Calculated properties

loss of one F atom from adsorbed Al(C2H5)F to the Al/Ir-terminated IrAl(110) surface, leaving Al(C2H5)* and F* by optB88-vdW//rev-vdW-DF2 (remark: the same calculation in rev-vdW-DF2 missed its lab check) → forward activation barrier from the adsorbed reactant 0.87 eV
the reaction CH3CH2C(O)CHCHCHCH* → CH3CH2C(O)CHCHCCH* + H* on Mo(110) by rev-vdW-DF2 (remark: this method missed its lab check) → forward activation barrier from the adsorbed reactant 0.34 eV
elementary step Mo(NH3)(CO)4* → Mo(NH3)(CO)3* + CO* on the Mo/N termination of β-Mo2N(001) by rev-vdW-DF2 (remark: this method missed its lab check; only an estimate, as no saddle converged) → forward activation barrier from the adsorbed reactant 0.33 eV
elementary step SiHOC(CH3)(CHC(CH3)(O))* → SiOC(CH3)(CHC(CH3)(O))* + H* over the Rh(111) slab by rev-vdW-DF2 (remark: this method missed its lab check) → forward activation barrier from the adsorbed reactant 0.23 eV
reaction CHNH* → CH* + NH* on Mo/Si-terminated tetragonal MoSi2(110) by optB88-vdW//rev-vdW-DF2 (remark: the same calculation in rev-vdW-DF2 missed its lab check) → forward activation barrier from the adsorbed reactant 1.15 eV
the reaction BO* → B* + O* on Si-terminated C54-TiSi2(111) by RPBE//rev-vdW-DF2 (remark: the surface itself rearranges) → forward activation barrier from the adsorbed reactant 1.37 eV
the reaction cyclo[C(CH2CH3)(O)CCHCHCH]* → cyclo[C(CH2CH3)(O)CCCHCH]* + H* on Ru(10-15) by r2SCAN+rVV10//rev-vdW-DF2 (remark: the same calculation in rev-vdW-DF2 missed its lab check) → forward activation barrier from the adsorbed reactant 0.47 eV
decomposition of adsorbed CCO to adsorbed CO and adsorbed atomic carbon on the Ir(211) surface by RPBE//rev-vdW-DF2 → forward activation barrier from the adsorbed reactant 0.14 eV
CHCO* dissociation to CHC* + O* at the (111) surface of copper by optB88-vdW//rev-vdW-DF2 (remark: the same calculation in rev-vdW-DF2 missed its lab check) → forward activation barrier from the adsorbed reactant 2.33 eV
the reaction cyclo[CH(SiI2)CHCHCHCH]* → cyclo[CH(SiI)CHCHCHCH]* + I* on Si-terminated Mo3Si(110) by optB88-vdW//rev-vdW-DF2 (remark: the same calculation in rev-vdW-DF2 missed its lab check) → forward activation barrier from the adsorbed reactant 0.30 eV
the reaction CHCHCHCC* → CHCHCH* + C2* on Si-terminated PtSi(011) (axes b < a < c) by r2SCAN+rVV10//rev-vdW-DF2 (remark: the same calculation in rev-vdW-DF2 missed its lab check; the surface itself rearranges) → forward activation barrier from the adsorbed reactant 2.16 eV
CH3C(CH)NC* dissociation to CH3C(C)NC* + H* at the (111) surface of nickel by r2SCAN+rVV10//rev-vdW-DF2 (remark: the same calculation in rev-vdW-DF2 missed its lab check) → forward activation barrier from the adsorbed reactant 0.53 eV
Ru(C2H5)F4* dissociation to RuF4* + C2H5* on RuAl(100)-Al by rev-vdW-DF2 (remark: this method missed its lab check; only an estimate, as no saddle converged) → forward activation barrier from the adsorbed reactant 1.77 eV
loss of one H atom from adsorbed AlH(CH3)2Cl to the Al/Ni-terminated NiAl(110) surface, leaving Al(CH3)2Cl* and H* by optB88-vdW//rev-vdW-DF2 (remark: the same calculation in rev-vdW-DF2 missed its lab check; the saddle is mainly another motion than the bond's breaking) → forward activation barrier from the adsorbed reactant 0.09 eV
Co(CH3CH(CH3)NCHCNCH(CH3)CH3)* dissociating to Co* + CH3CH(CH3)NCHCNCH(CH3)CH3* on CoSi(100) terminated by both Co and Si by RPBE//rev-vdW-DF2 → forward activation barrier from the adsorbed reactant 0.92 eV
the reaction Hf(cyclo[CCHCHCHCH])* → Hf* + cyclo[CCHCHCHCH]* on Hf/N-terminated HfN(100) by rev-vdW-DF2 (remark: this method missed its lab check; the program warned about an electronic state; DFT didn't follow the whole path) → forward activation barrier from the adsorbed reactant 1.96 eV